Computed values

Sc2Ti2O7 (C2/m, #12)
functional: PBEsol
low-frequency dielectric constant: 15.9